Computed values

In6AsSb5 (P-4m2, No. 115) / PET-OMat-S (machine-learned potential) / wavenumber of the lowest-lying optical phonon at the Brillouin zone centre (negative if imaginary): 29.00 1/cm
InS (C2/m), +0.5% biaxial strain in the (001) plane / PBE+D3(BJ) / wavenumber of the lowest-lying optical phonon at the Brillouin zone centre (negative if imaginary): 51.27 1/cm
hcp Lu / PBEsol / wavenumber of the lowest-lying optical phonon at the Brillouin zone centre (negative if imaginary): 72.60 1/cm
PtIrNiAl (R3m, No. 160) / SevenNet-l3i5 (machine-learned potential) / wavenumber of the lowest-lying optical phonon at the Brillouin zone centre (negative if imaginary): 58.49 1/cm
Sr2H2ClBr (P4mm, No. 99) / PET-OMAD-S (machine-learned potential) / wavenumber of the lowest-lying optical phonon at the Brillouin zone centre (negative if imaginary): 88.23 1/cm
Nb3VC2 (P3m1), +1.5% shear strain between [1-100] and [11-20] / PBE (remark: doubtful: the k-mesh, or the interpolation on it, may be too coarse) / wavenumber of the lowest-lying optical phonon at the Brillouin zone centre (negative if imaginary): 49.58 1/cm
Al4SbAs3 (P-43m, No. 215), (001)-plane biaxial strain: -0.75% / PET-OMAD-S+D3(BJ) (machine-learned potential) / wavenumber of the lowest-lying optical phonon at the Brillouin zone centre (negative if imaginary): 68.80 1/cm
Ba3GeS4 (Pm-3m, No. 221) / PBEsol / wavenumber of the lowest-lying optical phonon at the Brillouin zone centre (negative if imaginary): -213.1 1/cm
L12 Pd3Au (Pm-3m) / PBE / wavenumber of the lowest-lying optical phonon at the Brillouin zone centre (negative if imaginary): 117.1 1/cm
TiGeO4 (Cmmm, No. 65), (001)-plane biaxial strain: -1.6% / PBE / wavenumber of the lowest-lying optical phonon at the Brillouin zone centre (negative if imaginary): 89.99 1/cm
Cd2SSe (P-4m2, No. 115) / revPBE / wavenumber of the lowest-lying optical phonon at the Brillouin zone centre (negative if imaginary): 48.13 1/cm
Sr2TiSnO6 (I4/m, No. 87) / PBEsol / wavenumber of the lowest-lying optical phonon at the Brillouin zone centre (negative if imaginary): -37.65 1/cm
TaTe4 (P4/mcc, No. 124) / PET-OMAD-S (machine-learned potential) / wavenumber of the lowest-lying optical phonon at the Brillouin zone centre (negative if imaginary): 66.31 1/cm
InAlPAs (P3m1, No. 156) / revPBE+D3(BJ) / wavenumber of the lowest-lying optical phonon at the Brillouin zone centre (negative if imaginary): 58.03 1/cm
Sc5AlN6 (Cm) / PET-OMAD-S (machine-learned potential) / wavenumber of the lowest-lying optical phonon at the Brillouin zone centre (negative if imaginary): 150.0 1/cm
ScB5As6 (Amm2) / GFN1-xTB (tight binding) / wavenumber of the lowest-lying optical phonon at the Brillouin zone centre (negative if imaginary): -429.6 1/cm
SiNbCN (R3m, No. 160) / PET-OMat-S (machine-learned potential) / wavenumber of the lowest-lying optical phonon at the Brillouin zone centre (negative if imaginary): 151.9 1/cm
MgGaAlSe4 (I-4, No. 82), P = 4 GPa / r2SCAN+D4 / wavenumber of the lowest-lying optical phonon at the Brillouin zone centre (negative if imaginary): 85.56 1/cm / relative permittivity εr (electronic contribution, averaged over directions): 5.710 / orientationally averaged refractive index in the long-wavelength limit: 2.389 / birefringence (ne − no): 0.035
MoPBr (P-6m2, No. 187) / LDA / wavenumber of the lowest-lying optical phonon at the Brillouin zone centre (negative if imaginary): 37.16 1/cm
rock-salt VC, (001)-plane biaxial strain: -0.8% / PET-MAD-S 1.6 (machine-learned potential) / wavenumber of the lowest-lying optical phonon at the Brillouin zone centre (negative if imaginary): 515.6 1/cm
CaHBr (P63/mmc, No. 194), with the lattice vectors of CaHI / PBE / wavenumber of the lowest-lying optical phonon at the Brillouin zone centre (negative if imaginary): -61.19 1/cm / relative permittivity εr (electronic contribution, averaged over directions): 3.878
rutile-type NiF2, (001)-plane biaxial strain: +2% / LDA (remark: doubtful) / wavenumber of the lowest-lying optical phonon at the Brillouin zone centre (negative if imaginary): 121.9 1/cm
Ba2ZrTiO6 (P4mm, No. 99), with the lattice vectors of Pb2ZrTiO6 / PBE / wavenumber of the lowest-lying optical phonon at the Brillouin zone centre (negative if imaginary): 82.63 1/cm / relative permittivity εr (electronic contribution, averaged over directions): 5.095 / orientationally averaged refractive index in the long-wavelength limit: 2.257 / birefringence (ne − no): -0.124
CdZnO2 (P3m1, No. 156), (0001)-plane biaxial strain: -1.2% / PBEsol / wavenumber of the lowest-lying optical phonon at the Brillouin zone centre (negative if imaginary): 58.79 1/cm